Computed values

With r²SCAN+rVV10, we obtain for a free-standing (112) film of 8 cation layers cut from tetragonal (P42/nmc) ZrO2 (indexed on a 3.6 × 3.6 × 5.2 Å cell, with 3 H2O taken up on each face per 37 Å² cell) (remark: not checked against measurements; it may have no barrier to the lower form; only metastable) a surface stress σs parallel to the 5.08 Å side of the cell (+ tensile, − compressive) of -1.03 N/m, a transverse surface stress (90° to the 5.08 Å cell axis, tensile > 0) of 0.63 N/m and a magnitude of the surface shear stress along the 5.08 Å cell edge of 0.14 N/m.